Simulation summary

Crystal  Symmetry  System  Functional  Remark  Result
cubic RuAl  Pm-3m  vanadium incorporated on the Al sublattice  DFT (PBEsol)  not checked against measurements  relative formation energy of V (most stable site = 0) under extreme Ru-rich conditions, at which a native defect forms at no energy cost 0.00 eV; relative formation energy of V (most stable site = 0) under extreme Al-rich conditions, at which a native defect forms at no energy cost 0.00 eV; defect formation energy relative to the lowest-energy V site, with chemical potentials halfway between their extremes 0.00 eV
cubic CoSi  P2<sub>1</sub>3  vanadium incorporated on the Si sublattice  RPBE  not checked against measurements  relative formation energy of V (most stable site = 0) under extreme Co-rich conditions, at which a native defect forms at no energy cost 0.00 eV; relative formation energy of V (most stable site = 0) under extreme Si-rich conditions, at which a native defect forms at no energy cost 1.09 eV; defect formation energy relative to the lowest-energy V site, with chemical potentials halfway between their extremes 0.00 eV
NiAl  Pm-3m  V on Ni's site  RPBE  not checked against measurements  relative formation energy of V (most stable site = 0) under extreme Ni-rich conditions, at which a native defect forms at no energy cost 1.40 eV; relative formation energy of V (most stable site = 0) under extreme Al-rich conditions, at which a native defect forms at no energy cost 0.00 eV; defect formation energy relative to the lowest-energy V site, with chemical potentials halfway between their extremes 0.50 eV